Simulation summary

Crystal  Space group  System  Method  Remark  Result
Mg$_{2}$ScV  No. 47  FM  DFT (PBE)  -  magnetic moment 0.7 μB/atom
AgAuPb$_{4}$  No. 97  -  DFT (PBE)  -  computed band gap 0.0 eV
ordered In$_{0.5}$Ga$_{0.5}$Se  No. 160  -  PBE+D3(BJ)  -  volume per atom 27 Å^3/atom
YCrAl$_{3}$  No. 62  -  DFT (PBE)  -  formation energy -0.2 eV/atom
HfW2Ti5C8  C2/m  +2.25% shear strain between [010] and [001]  DFT (PBE)  -  D(E) averaged from about 0.4 eV below to about 0.4 eV above E$_{F}$ 0.277 states/eV per atom; energy difference ΔE with respect to the unstrained lattice 3.414 meV/atom; shear stress 4.607 GPa
Sr$_{8}$Sb$_{4}$OH$_{2}$  No. 139  -  MACE-MPA-0 (machine-learned potential)  -  volume per atom 29 Å^3/atom
Eu2CoC4  Ibam  -  PBE+U  -  unit-cell edge length a 7.605 Å; length of lattice vector b 10.89 Å; cell length c 5.232 Å
Ni$_{3}$AgAl$_{4}$  No. 65  under biaxial strain of -0.75% in the (001) plane  DFT (PBE)  -  computed band gap 0.0 eV
ZrTiCoSi$_{2}$  No. 119  -  PW91  -  D(E) averaged from about 0.2 eV below to about 0.2 eV above E$_{F}$ 0.877 states/eV per atom; spin polarisation near the Fermi level 39.57 %; largest local spin magnetic moment μ$_{spin}$ 0.737 μ_B
Ir$_{5}$CoSi$_{2}$Ge  No. 6  -  MACE-MPA-0 (machine-learned potential)  without LO-TO splitting  maximum zone-center phonon frequency (no LO-TO splitting) 407 cm-1
HfSnO$_{4}$  No. 115  -  DFT (PBEsol)  -  computed E$_{g}$^dir 1.827 eV
Ba$_{2}$TaSnO$_{6}$  No. 123  under biaxial strain of +1.5% in the (001) plane  DFT (PBEsol)  -  D(E) averaged from about 0.4 eV below to about 0.4 eV above E$_{F}$ 0.164 states/eV per atom; average in-plane stress (tensile positive) 4.980 GPa